DFT results

Compound	System	Functional	Remark	Nuclear quadrupole coupling constant C_Q of ¹⁷O [MHz]
a-InGaZnO4	O atom (bonded to 1 In, 1 Ga and 1 Zn; 3.28 Å from the defect) at an O vacancy holding one H (charge +1; as H on metal; the missing O was bonded to 1 In, 2 Ga and 1 Zn; nearest metals Ga at 1.9 Å, Zn at 2.1 Å, In at 2.3 Å, Ga at 2.5 Å and Ga at 2.9 Å)	HSE06 on r2SCAN geometries	such values missed their lab check; a learned potential made the glass; the sign means little, as η is near 1	4.96